tetragonal Ca₄YAu₅ [P4/mmm] was studied in r2SCAN meta-GGA, where its ε2^inter(0.5 eV) equals 48, its ε2^inter(0.75 eV) equals 20, its ε2^inter(1 eV) equals 9.2, its ε2^inter(1.25 eV) equals 5.4, its ε2^inter(1.5 eV) equals 4.4 and its ε2^inter(2 eV) equals 3.5.
monoclinic NiPd₂Bi₄ [C2/m] was studied in r2SCAN meta-GGA, where its ε2^inter(3 eV) equals 11 and its ε2^inter(5 eV) equals 4.5.
LuMn2Si2 [I4/mmm] was studied in r2SCAN meta-GGA, where its ε2^inter(0.5 eV) equals 32, its ε2^inter(0.75 eV) equals 32, its ε2^inter(1 eV) equals 28, its ε2^inter(1.25 eV) equals 23, its ε2^inter(1.5 eV) equals 24 and its ε2^inter(2 eV) equals 18.
YNpAs2 [P4/mmm] was studied in r2SCAN meta-GGA, where its ε2^inter(0.5 eV) equals 26, its ε2^inter(0.75 eV) equals 18, its ε2^inter(1 eV) equals 12, its ε2^inter(1.25 eV) equals 9.5, its ε2^inter(1.5 eV) equals 9.1 and its ε2^inter(2 eV) equals 8.0.
Within r2SCAN meta-GGA, Sc2TaNbGe2 [P-4m2] is found to have an ε2^inter(3 eV) of 17 and an ε2^inter(5 eV) of 8.0.
hexagonal Sc₄GaSnC₂ [P-6m2] was studied in r2SCAN meta-GGA, where its ε2^inter(0.5 eV) equals 6.7, its ε2^inter(0.75 eV) equals 17, its ε2^inter(1 eV) equals 14, its ε2^inter(1.25 eV) equals 19, its ε2^inter(1.5 eV) equals 20 and its ε2^inter(2 eV) equals 15.
Within r2SCAN meta-GGA, orthorhombic VFeCu [Cmcm] is found to have an ε2^inter(3 eV) of 19 and an ε2^inter(5 eV) of 8.5.
Within r2SCAN meta-GGA, A15 V3Sb [Pm-3n] is found to have an ε2^inter(3 eV) of 18 and an ε2^inter(5 eV) of 7.0.
Within r2SCAN meta-GGA, tetragonal MnRh₅In₄ [P4/mmm] is found to have an ε2^inter(3 eV) of 11 and an ε2^inter(5 eV) of 10.
hexagonal FePd₅ [P-62m] was studied in r2SCAN meta-GGA, where its ε2^inter(0.5 eV) equals 71, its ε2^inter(0.75 eV) equals 72, its ε2^inter(1 eV) equals 56, its ε2^inter(1.25 eV) equals 42, its ε2^inter(1.5 eV) equals 36 and its ε2^inter(2 eV) equals 22.
Within r2SCAN meta-GGA, ZnGa5Al2 [P-1] is found to have an ε2^inter(3 eV) of 5.0 and an ε2^inter(5 eV) of 0.97.
Within r2SCAN meta-GGA, hexagonal CaPt₆CuB₂ [P6/mmm] is found to have an ε2^inter(0.5 eV) of 23, an ε2^inter(0.75 eV) of 26, an ε2^inter(1 eV) of 27, an ε2^inter(1.25 eV) of 42, an ε2^inter(1.5 eV) of 39 and an ε2^inter(2 eV) of 18.
CaY5S6 [C2/m] was studied in r2SCAN meta-GGA, where its ε2^inter(3 eV) equals 0.95 and its ε2^inter(5 eV) equals 3.2.
Within r2SCAN meta-GGA, orthorhombic Mg₂RuIrSn₄ [Amm2] is found to have an ε2^inter(0.5 eV) of 60, an ε2^inter(0.75 eV) of 33, an ε2^inter(1 eV) of 17, an ε2^inter(1.25 eV) of 13, an ε2^inter(1.5 eV) of 14 and an ε2^inter(2 eV) of 19.
Within r2SCAN meta-GGA, tetragonal Sr₂Rh₄Sn₃Sb [P-4m2] is found to have an ε2^inter(3 eV) of 7.3 and an ε2^inter(5 eV) of 6.1.
monoclinic Cu₂BS₃ [Cc] was studied in r2SCAN meta-GGA, where its ε2^inter(0.5 eV) equals 29, its ε2^inter(0.75 eV) equals 15, its ε2^inter(1 eV) equals 7.6, its ε2^inter(1.25 eV) equals 4.9, its ε2^inter(1.5 eV) equals 3.4 and its ε2^inter(2 eV) equals 1.1.